Calculated properties

Cu$_{5}$FeO$_{13}$Sc$_{6}$ in P3m1 was studied in r²SCAN+U, where its formation energy equals -2.65 eV per atom.
Te$_{2}$Ti$_{3}$ in I4/mmm was studied in r²SCAN+rVV10, where its formation energy equals -0.64 eV per atom.